In-Ga-Zn oxide (amorphous, 1:2:1 metal atomic ratio), O atom (neighbours Ga at 1.85 Å (which has 4 O), Ga at 1.96 Å (5 O), Zn at 2.08 Å (5 O), In at 2.19 Å (5 O)), no defects, quench #2, broadening = 1 eV, energy calibrated to expt. ZnO peak by r2SCAN with half a core hole (remark: such values missed their lab check; a learned potential made the glass) → E_onset (O K-edge, σ = 0.25 Mb) 532.59 eV, O K-edge XAS centroid (528–548 eV) 539.36 eV, O K-edge XAS peak position (1st of 3 peaks) 535.5 eV, E_peak (O K-edge XAS, 2nd of 3 peaks) 537.3 eV, position of the 3rd of 3 oxygen K-edge X-ray absorption peaks 541.9 eV
zincblende Al₀.₆₇Sc₀.₃₃N with 8.33% Ga cation substitution, fully relaxed Al₂₈Sc₁₆Ga₄N₄₈ supercell, one special quasi-random structure by r2SCAN+rVV10 → effective coordination of Al atoms 4.0, mean bond length at Al sites 1.910 Å, effective coordination of Sc atoms 4.0, mean bond length at Sc sites 2.073 Å, effective coordination of Ga atoms 4.0, mean bond length at Ga sites 1.963 Å
amorphous SiO₂ (low density), one Xe atom, one amorphous cell, at its Si9O9 ring bottleneck, nearest atom 2.69 Å from the center in the gas-free matrix, minimum penetrant–matrix distance Xe–O 3.06 Å by r2SCAN on r2SCAN+rVV10 geometries (remark: not checked against measurements; the glass is a bond-switching model; the top is approximate, as no saddle converged) → permeation energy barrier ΔE_perm (top of the easiest pathway through the glass, with the free gas as zero) 0.60 eV, migration barrier from the lowest-energy site to the highest saddle point on the most favorable path through the glass 0.68 eV
aqueous complexation reaction [Co(H₂O)₆]2+ + C₅H₅N = [Co(C₅H₅N)(H₂O)₅]2+ + H₂O, ligand, in any protonation state: pyridine by LC-ωPBE-D3(BJ)/SMD//B3LYP-D4 with no outer waters (remark: the same calculation in ωB97M-V/SMD missed its lab check; the method's mean absolute error on like measurements is 8.8 log units) → common logarithm of the equilibrium binding constant at 25 °C 3.1
Ru_W in a-WN, averaged over the different sites by r2SCAN (remark: not checked against measurements; a learned potential made the glass) → substitutional energy with respect to bulk ruthenium and bulk tungsten 0.93 eV
gaseous CoCl3, name: cobalt trichloride by ωB97M-V without VV10//ωB97X-D3(BJ) → electric dipole moment 0.00 D
rock-salt MgO with 4 Be for Mg in 16 formula units, one quasi-random cell, (001) film at +2% biaxial strain, space group P1, pseudocubic axes a ≤ b by LDA (remark: the same calculation in r2SCAN+rVV10 missed its lab check; r2SCAN+rVV10 missed a lab check of how strain shifts anatase's soft mode) → soft TO mode frequency for E ∥ a 379 cm-1, soft phonon frequency for polarization along b 379 cm-1, soft-mode frequency along the c axis 525 cm-1, soft-mode dielectric strength normalised to the sum over all polar phonons (E ∥ a) 0.19, soft-mode fraction of the ionic dielectric constant along b 0.14, soft-mode share of the c-axis lattice permittivity 0.08
reaction Ru(PhEt)(chd)* → Ru(cyclo[C(CHCH3)CHCHCHCHCH])(chd)* + H* on Ru(0001) precovered with 5.0 H per nm², 1.59 nm² cell, PhEt: ethylbenzene, chd: 1,3-cyclohexadiene by harmonic transition-state theory on r2SCAN+rVV10//rev-vdW-DF2 (remark: the same calculation in rev-vdW-DF2 missed its lab check on clean surfaces' barriers; the search may have missed a lower arrangement of the layer; may be too fast, as any rise to the separated fragments isn't counted) → log10 of the forward rate constant in s⁻¹ at 200 °C 10.9, log10 of the forward rate constant in s⁻¹ at 300 °C 11.3, log10 of the forward rate constant in s⁻¹ at 400 °C 11.6